Computed values

| crystal | case | functional | remark | gas-phase ΔE_el part of the activation Gibbs energy at 25 °C [kJ mol⁻¹] | implicit solvation contribution to the free energy barrier at 25 °C [kJ mol⁻¹] | ZPE contribution to ΔG‡ at 25 °C [kJ mol⁻¹] | thermal correction to ΔH‡ at 25 °C (ZPE not included) [kJ mol⁻¹] | −TΔS‡ at 25 °C [kJ mol⁻¹] |
|---|---|---|---|---|---|---|---|---|
| Si-Ge bond breaking by HF(aq) in SiGe modeled as a Si(OH)3-GeH3 cluster | 3 further explicit waters, etchant at 1 mol/L, associative path | ωB97M-V/SMD//B3LYP-D4 | this method missed its lab check; ωB97M-V's barriers for Ge and SiGe are far above those from measured etch rates | 39.8 | -40.2 | 4.8 | -0.8 | 50.0 |
| the aqueous cleavage of the Sn-O bond of Sn(OH)3-OSi(OH)3 (a cluster model of a silicate of Sn) by OH⁻ | 3 further explicit waters, etchant at 1 mol/L, hydrolysis | ωB97M-V/SMD//B3LYP-D4 | this method missed its lab check; rough, as its top isn't a saddle; the metal has fewer neighbors than in many solids, so may react far more easily than its film; the metal may hold too few waters; ωB97M-V's barriers on metals are below measured ones; forms with a further bridge, which can be much lower, were left out | 0.4 | 33.6 | 0.8 | -4.1 | 7.7 |
| oxidation of the Si-Si bond in the silicon cluster model SiF3-SiH3 by H2O2 in aqueous solution | 3 further explicit waters, etchant at 1 mol/L, multistep oxidation | ωB97M-V/SMD//B3LYP-D4 | this method missed its lab check | -17.4 | 23.4 | 2.3 | -2.2 | 57.0 |
| aqueous cleavage of the Si-Si bond of SiH2(OH)-SiH2CH3 (a cluster model of carbon-doped silicon) by water | 3 further explicit waters, in pure water, direct path with no adduct | ωB97M-V/SMD//B3LYP-D4 | this method missed its lab check | 167.4 | -78.7 | 2.3 | -1.2 | 40.3 |
| B(OH)2-OSi(OH)3 + H3PO4 + H3O⁺ reaction in water (B-O cleavage, borosilicate glass cluster model) | 3 further explicit waters, etchant at 1 mol/L, its parts already together, associative path | ωB97M-V/SMD//B3LYP-D4 | this method missed its lab check | -64.6 | 48.9 | 9.7 | -3.4 | 64.3 |
| Si-O bond breaking (Sn silicate cluster: Si(OH)3-OSn(OH)3, etchant: HF, solvent: water) | 3 further explicit waters, etchant at 1 mol/L, associative path | ωB97M-V/SMD//B3LYP-D4 | this method missed its lab check; the metal has fewer neighbors than in many solids, so may react far more easily than its film; the metal may hold too few waters; forms with a further bridge, which can be much lower, were left out | 2.3 | 57.0 | -1.4 | -0.8 | 0.6 |
| HF-assisted hydrolysis of the Si–F bond in Si(OH)3-F in aqueous solution | 3 further explicit waters, etchant at 1 mol/L, associative path | ωB97M-V/SMD//B3LYP-D4 | this method missed its lab check | -6.7 | 9.7 | 13.8 | -5.5 | 63.9 |
| aqueous cleavage of the Si-N bond of Si(OSi(OH)3)(OH)2-NHSiH3 (a cluster model of nitride with silica on it) by acid hydrolysis with H3O⁺ | 3 further explicit waters, etchant at 1 mol/L, associative path | ωB97M-V/SMD//B3LYP-D4 | this method missed its lab check; ωB97M-V's Si-N barriers are far below those from measured etch rates | -119.4 | 71.6 | 22.0 | -10.4 | 78.3 |
| aqueous cleavage of the Si-O bond of SiF2-O in the ring SiF2O(SiH2O)4 (a cluster model of SiO2) by HF2⁻ | 3 further explicit waters, etchant at 1 mol/L, associative path | ωB97M-V/SMD//B3LYP-D4 | this method missed its lab check | -89.8 | 48.4 | 9.5 | 0.7 | 55.1 |
| the aqueous oxidation of the Ge-Si bond of GeH(GeH3)(SiH3)-SiH3 (a cluster model of SiGe) by H2O2 | 3 further explicit waters, etchant at 1 mol/L, multistep oxidation | ωB97M-V/SMD//B3LYP-D4 | this method missed its lab check; ωB97M-V's barriers for Ge and SiGe are far above those from measured etch rates | 65.0 | 22.0 | -5.7 | 1.2 | 46.8 |
| aqueous-phase reaction in which H2O2 oxidizes the Ge-H bond of a GeH2(SiH3)-H cluster used to model SiGe | 3 further explicit waters, etchant at 1 mol/L, one-step oxidation | ωB97M-V/SMD//B3LYP-D4 | this method missed its lab check; B3LYP-D4 and ωB97M-V disagree, so the saddle may be misplaced; probably too high, as this functional overestimates saddles with a long O-O bond; ωB97M-V's barriers for Ge and SiGe are far above those from measured etch rates | 96.4 | 34.7 | -7.4 | 1.4 | 43.7 |
| hydrolysis of the Ge–Sn bond in the GeSn cluster model Ge(OH)3-SnH3 by H2O in aqueous solution | 3 further explicit waters, in pure water, associative path | ωB97M-V/SMD//B3LYP-D4 | this method missed its lab check | 114.4 | -14.4 | -8.7 | -2.0 | 47.6 |
| aqueous cleavage of the Si-Si bond of SiH-Si under the dimer of a nine-atom cage cut from Si(100) and capped with H (a cluster model of silicon) by F⁻ | 3 further explicit waters, etchant at 1 mol/L, direct path with no adduct | ωB97M-V/SMD//B3LYP-D4 | this method missed its lab check | 5.7 | 69.8 | -12.5 | 1.0 | 54.3 |
| the aqueous cleavage of the Si-C bond of Si(OH)3-CH(SiH3)2 (a cluster model of SiC or SiCO) by HF | 3 further explicit waters, etchant at 1 mol/L, associative path | ωB97M-V/SMD//B3LYP-D4 | this method missed its lab check | 85.3 | -10.5 | 7.8 | -1.4 | 53.6 |
| aqueous cleavage of the Si-O bond of Si(C2H5)(OH)2-OSiH3 (a cluster model of a low-k film or a silane's monolayer) by H3PO4 | 3 further explicit waters, etchant at 1 mol/L, associative path | ωB97M-V/SMD//B3LYP-D4 | this method missed its lab check | -15.7 | 35.3 | 4.6 | -2.1 | 60.9 |
| Si–Si bond scission in SiH(SiH3)2-SiH3 (Si cluster model) by aqueous HF in the presence of HCl | 3 further explicit waters, etchant at 1 mol/L, its parts already together, direct path with no adduct | ωB97M-V/SMD//B3LYP-D4 | this method missed its lab check | 77.6 | 2.9 | -0.1 | 4.2 | 45.0 |